When the reaction MoCp2H2 → C10H11Mo* + H* (by C-H scission; MoCp2H2 = bis(cyclopentadienyl)dihydridomolybdenum) on clean (111) surface of copper (0.88 nm² supercell, gas pressure 10 Pa) is calculated with transition-state theory on r²SCAN+rVV10 (remark: this method missed its lab check on sticking probabilities; assumes that the H is carried off; with estimated vibrations), the log10 of the net rate per site in s⁻¹, ignoring competing reactions (150 °C) is 4.2, the log10 of the net rate per site in s⁻¹, ignoring competing reactions (250 °C) is 4.2, the log10 of the net rate per site in s⁻¹, ignoring competing reactions (350 °C) is 4.1 and the log10 of the net rate per site in s⁻¹, ignoring competing reactions (450 °C) is 4.1. When the reaction MoCl5 → MoCl4* + Cl* at a full inhibitor layer of butanoic acid (bound by nPrCOOH → C4H7O* + O* + ½ H2; 3.9 per nm²) on clean (110) surface of molybdenum (1.54 nm² supercell, gas pressure 10 Pa) is calculated with transition-state theory on optB88-vdW//r²SCAN+rVV10 (remark: not checked against measurements; from a constrained structure, not a true saddle; other bonds change too; the adsorbed precursor is ionized, so this holds only at about one per cell; the inhibitors move aside, over an unknown barrier; the product can fall back, so it assumes a further step that takes 1 s; the top may be a constrained point on the way into the layer; with estimated vibrations), the log10 of the net rate per site in s⁻¹, ignoring competing reactions (250 °C) is -2.7, the log10 of the net rate per site in s⁻¹, ignoring competing reactions (400 °C) is -5.3 and the log10 of the net rate per site in s⁻¹, ignoring competing reactions (550 °C) is -6.9. We ran transition-state theory on rev-vdW-DF2//r²SCAN+rVV10 on the reaction Hf(NMe2)4 → C8H23HfN4* + H* (by C-H scission; Hf(NMe2)4 = tetrakis(dimethylamido)hafnium) at a full inhibitor layer of acetic acid (bound by AcOH → C2H3O2* + ½ H2; 7.4 per nm²) on clean (110) surface of tungsten (1.48 nm² supercell, gas pressure 10 Pa) (remark: not checked against measurements; assumes that the H is carried off; the inhibitors move aside, over an unknown barrier; with estimated vibrations) and found that its log10 of the net rate per site in s⁻¹, ignoring competing reactions (150 °C) is -34.5, its log10 of the net rate per site in s⁻¹, ignoring competing reactions (250 °C) is -29.2 and its log10 of the net rate per site in s⁻¹, ignoring competing reactions (350 °C) is -25.6. We ran transition-state theory on rev-vdW-DF2//r²SCAN+rVV10 on the reaction RuO4 → RuO4* (with its Ru=O added across a bond of the surface's Si, which opens) on Si-CH3-terminated amorphous SiO2 (4.1 groups per nm²) (1.45 nm² supercell, gas pressure 10 Pa) (remark: this method missed its lab check on sticking probabilities; a lower, reacted state exists; may include the release of crowding strain; one patch of a glass that a learned potential made; the product can fall back, so it assumes a further step that takes 1 s; the slab may have a lower form; with estimated vibrations) and found that its log10 of the net rate per site in s⁻¹, ignoring competing reactions (150 °C) is -20.1, its log10 of the net rate per site in s⁻¹, ignoring competing reactions (250 °C) is -18.6, its log10 of the net rate per site in s⁻¹, ignoring competing reactions (350 °C) is -17.6 and its log10 of the net rate per site in s⁻¹, ignoring competing reactions (450 °C) is -16.9. When the reaction PhPO3H2 → C6H6O3P* + H* (by O-H scission; PhPO3H2 = phenylphosphonic acid) on a-HfO2 slab with 6.7 surface OH per nm² (1.19 nm² supercell, gas pressure 10 Pa) is calculated with transition-state theory on ωB97M-V//r²SCAN+rVV10 (remark: r2SCAN+rVV10 missed its lab check on sticking probabilities; no saddle was found; one patch of a glass that a learned potential made; the product can fall back, so it assumes a further step that takes 1 s), the log10 of the net rate per site in s⁻¹, ignoring competing reactions (150 °C) is 4.3, the log10 of the net rate per site in s⁻¹, ignoring competing reactions (250 °C) is 4.3, the log10 of the net rate per site in s⁻¹, ignoring competing reactions (350 °C) is 3.3 and the log10 of the net rate per site in s⁻¹, ignoring competing reactions (450 °C) is 0.6. We ran transition-state theory on optB88-vdW//r²SCAN+rVV10 on the reaction O-H* + Hf(NMe2)4 → O-Hf(NMe2)3* + HNMe2 (Hf(NMe2)4 = tetrakis(dimethylamido)hafnium) at a full inhibitor layer of (dimethylamino)trimethylsilane (bound by SiMe3(NMe2) + H* → SiC3H9* + C2H7N; 2.7 per nm²), less one molecule per cell, on OH-terminated a-WO3 (4.1 OH/nm²) as a model for tungsten native oxide (1.46 nm² supercell, gas pressure 10 Pa) (remark: not checked against measurements; from a constrained structure, not a true saddle; may be too low, as electrons probably enter the slab's coarsely sampled conduction band; one patch of a glass that a learned potential made; the top may be a constrained point on the way into the layer; with estimated vibrations) and found that its log10 of the net rate per site in s⁻¹, ignoring competing reactions (150 °C) is -12.1, its log10 of the net rate per site in s⁻¹, ignoring competing reactions (250 °C) is -10.9 and its log10 of the net rate per site in s⁻¹, ignoring competing reactions (350 °C) is -10.0. We ran transition-state theory on optB88-vdW//r²SCAN+rVV10 on the reaction C5H13O3Si* + H* → C5H14O3Si at a full inhibitor layer of trimethoxy(propyl)silane (bound by Si(nPr)(OMe)3 + H* → SiC5H13O2* + CH4O; 2.0 per nm²) on amorphous TiO2 with 4.1 OH per nm² (1.46 nm² cell) (remark: r2SCAN+rVV10 missed its lab check on layers' densities and losses; one patch of a glass that a learned potential made; the loss may only thin the layer; with estimated vibrations) and found that its log10 of the net rate per site in s⁻¹, ignoring competing reactions (150 °C) is -10.8, its log10 of the net rate per site in s⁻¹, ignoring competing reactions (250 °C) is -4.9, its log10 of the net rate per site in s⁻¹, ignoring competing reactions (350 °C) is -0.9 and its log10 of the net rate per site in s⁻¹, ignoring competing reactions (450 °C) is 1.9. We ran transition-state theory on r²SCAN+rVV10 on the reaction [C2H3O2]* + MoCl5 → Cl* + [C2H3O2]MoCl4 at a full inhibitor layer of acetic acid (bound by AcOH + NH2* → C2H3O2* + NH3; 4.3 per nm²) on amorphous Si3N4, surface groups: 4.3 NH2/nm² + 4.3 NH/nm² (1.16 nm² supercell, gas pressure 10 Pa) (remark: not checked against measurements; an unconfirmed saddle; its edge-sharing tetrahedra may be unusually reactive; one patch of a glass that a learned potential made; the slab has a lower form; with estimated vibrations) and found that its log10 of the net rate per site in s⁻¹, ignoring competing reactions (250 °C) is -14.1, its log10 of the net rate per site in s⁻¹, ignoring competing reactions (400 °C) is -11.4 and its log10 of the net rate per site in s⁻¹, ignoring competing reactions (550 °C) is -9.7. When the reaction Hthd → thd* + H* (by O-H scission; Hthd = 2,2,6,6-tetramethyl-3,5-heptanedione (enol)) on a-Al2O3 slab with 7.2 surface OH per nm² (2.22 nm² supercell, gas pressure 10 Pa) is calculated with transition-state theory on r²SCAN+rVV10 (remark: this method missed its lab check on sticking probabilities; one patch of a glass that a learned potential made; the product can fall back, so it assumes a further step that takes 1 s; the slab has a lower form; with estimated vibrations), the log10 of the net rate per site in s⁻¹, ignoring competing reactions (150 °C) is -10.1, the log10 of the net rate per site in s⁻¹, ignoring competing reactions (250 °C) is -10.0, the log10 of the net rate per site in s⁻¹, ignoring competing reactions (350 °C) is -10.9 and the log10 of the net rate per site in s⁻¹, ignoring competing reactions (450 °C) is -11.6. We ran transition-state theory on r²SCAN+rVV10 on the reaction Ru(dmbd)(CO)3 → Ru(CO)3* + dmbd* (Ru(dmbd)(CO)3 = tricarbonyl(2,3-dimethylbutadiene)ruthenium) at a full inhibitor layer of aniline (bound by aniline → C6H6N* + ½ H2; 4.5 per nm²) on bare TiN(100) (1.78 nm² cell, gas at 10 Pa) (remark: not checked against measurements; from a constrained structure, not a true saddle; its electronic state is in doubt; the final products' energy is unknown; the inhibitors move aside, over an unknown barrier; with estimated vibrations) and found that its log10 of the net rate per site in s⁻¹, ignoring competing reactions (150 °C) is -68.9, its log10 of the net rate per site in s⁻¹, ignoring competing reactions (250 °C) is -56.4 and its log10 of the net rate per site in s⁻¹, ignoring competing reactions (350 °C) is -47.9. We ran transition-state theory on optB88-vdW//r²SCAN+rVV10 on the reaction HfCl4 → HfCl3* + Cl* at a full inhibitor layer of aniline (bound by aniline + OH* → C6H6N* + H2O; 4.3 per nm²) on a-InGaZnO4 slab with 6.9 surface OH per nm² (1.16 nm² supercell, gas pressure 10 Pa) (remark: not checked against measurements; an unconfirmed saddle; one patch of a glass that a learned potential made; the product can fall back, so it assumes a further step that takes 1 s; the slab has a lower form; with estimated vibrations) and found that its log10 of the net rate per site in s⁻¹, ignoring competing reactions (150 °C) is -17.2, its log10 of the net rate per site in s⁻¹, ignoring competing reactions (250 °C) is -16.6 and its log10 of the net rate per site in s⁻¹, ignoring competing reactions (350 °C) is -16.2. We ran transition-state theory on r²SCAN+rVV10 on the reaction SiMe2(NMe2)2 → SiMe2(NMe2)* + NMe2* (SiMe2(NMe2)2 = bis(dimethylamino)dimethylsilane) on hydroxylated m-ZrO2(-111) slab carrying 4.5 bridging OH per nm² (1.33 nm² supercell, gas pressure 10 Pa) (remark: this method missed its lab check on sticking probabilities; a lower path may exist; includes a rearrangement of the surface; the product can fall back, so it assumes a further step that takes 1 s; with estimated vibrations) and found that its log10 of the net rate per site in s⁻¹, ignoring competing reactions (150 °C) is -7.0, its log10 of the net rate per site in s⁻¹, ignoring competing reactions (250 °C) is -6.1, its log10 of the net rate per site in s⁻¹, ignoring competing reactions (350 °C) is -7.3 and its log10 of the net rate per site in s⁻¹, ignoring competing reactions (450 °C) is -8.6.